First-principles data

formula; space group; functional; remark; energy of mixing from In2O3 and Y2O3 in the Pbcn structure [meV/atom]
triclinic In3 O12 Y5; P1; PBE0; doubtful: it includes the strain energy of another functional's geometry; 1.313